Calculated properties

DFT (r2SCAN) gives TcCu₂O₄Cl₃ [C2, no. 5] (metal: Li, role: cathode) a mean voltage with Li down to 1.5 V of 2.82 V, a capacity for Li down to 1.5 V of 475 mAh/g and a change of volume with Li down to 1.5 V of -7 %. hybrid DFT (HSE06) predicts that Al₃TlTe₅ [Cmc2₁, no. 36] has a calculated least direct gap of 1.82 eV.